DFT results

PBEsol on rescaled r2SCAN geometries predicts that a freestanding [110]-oriented nanowire, 0.63 nm in diameter, of cubic Ir (space group No. 225) (6 atoms per unit cell) (remark: not checked against measurements; the relaxation wasn't fully converged) has an excess energy with respect to bulk at 0 K of 1.834 eV/atom and an energy relative to bulk, normalised to the nominal surface area (T = 0 K) of 3.29 J/m2. DFT-PBEsol gives Zr-doped SrTiO₃ perovskite (1 Zr replacing Ti per 4 f.u.) ((001) epilayer lattice-locked to SrMoO₃, P1 symmetry, pseudocubic axes ordered a ≤ b, one domain, strain held constant at 0 K) (remark: the same calculation in r2SCAN+rVV10 missed its lab check; for one orientation of the dopants; the cell is polar, so this may be a frozen ferroelectric's response; omits the quantum motion that keeps real SrTiO3 non-polar) an average static permittivity ⟨εs⟩ of 69.8, a static k value in the film thickness direction of 50.6, an a-axis static dielectric constant of 76.5, a static εr along b of 82.3 and a zero-frequency relative permittivity for E ∥ c of 50.6.